[optB88-vdW] CuPt-ordered In0.5Al0.5P, (11-20) face, thickness t = 4.1 Å (remark: doubtful: it includes the strain energy of another functional's geometry): surface energy per unit area = 0.72 J m⁻²
[GGA-PBE] Cd2Zn2SeS3 (space group Fmm2): harmonic average of the effective mass of holes over crystal directions = 0.301 mₑ, ΔH_mix relative to CdZnS2 (P-4m2) and CdZnSe2 (P-4m2) = 4.388 meV per atom
[HSE] Na2S (space group Pnma), (010) face, thickness t = 10.8 Å: CBM depth below vacuum = 2.04 eV
[LDA] NiCuIn (space group P3m1), (11-20) face, thickness t = 4.2 Å: nearest-neighbor distance averaged over all atoms = 2.493 Å, film thickness (nucleus to nucleus) = 2.803 Å, minimum atomic pair distance r_min = 2.407 Å
[r²SCAN] MgHgZnTe3 (space group P3m1), (11-20) face, thickness t = 9.0 Å: ionization energy = 5.53 eV
[GGA-PBEsol] W4Re (space group R-3m): length of lattice vector a = 4.441 Å, c = 13.59 Å, calculated density = 19.78 g/cm^3, nearest-neighbor distance averaged over all atoms = 2.711 Å, minimum atomic pair distance r_min = 2.705 Å
[GGA-PBEsol] TiMoN2 (space group P-3m1): near-Fermi-level density of states (DOS, window half-width ≈ 0.4 eV) = 0.341 states/eV per atom
[MACE-MPA-0 (machine-learned potential)] ordered Ga0.25In0.75As (space group R3m), (11-20) face, thickness t = 8.6 Å: surface energy per unit area = 0.44 J m⁻²
[GGA-PBE] Ni3Sn4 (space group C2/m): near-Fermi-level density of states (DOS, window half-width ≈ 0.2 eV) = 0.400 states/eV per atom
[PET-OMAD-S (machine-learned potential)] Ti2Pt2AlAs (space group Pmn21): bulk modulus K = 166 GPa
[GGA-PBEsol] Hf2CoNi3Si4 (space group Cm): minimum atomic pair distance r_min = 2.223 Å
[GGA-PBE] α-ZrSi, Al replacing Si, -1.6% equibiaxial strain parallel to (001), Al doping level 12.5%: near-Fermi-level density of states (DOS, window half-width ≈ 0.4 eV) = 0.319 states/eV per atom
[GGA-PBE] Ga6Te3SeS2, freestanding sheet (remark: doubtful): CBM depth below vacuum = 4.08 eV
[GGA-PBE] ordered NaBr0.25Cl0.75 (space group Pm-3m): bulk modulus K = 23 GPa
[r²SCAN+rVV10] C54 TiGe2 (space group Fddd), (010) face, thickness t = 6.4 Å (remark: doubtful: it includes the strain energy of another functional's geometry): surface energy per unit area = 1.51 J m⁻²
[PBE+D3(BJ)] Sn3S5Se (space group P3m1): calculated widest DOS gap near the Fermi level EF = 0.774 eV, calculated highest occupied to lowest unoccupied eigenvalue gap = 0.774 eV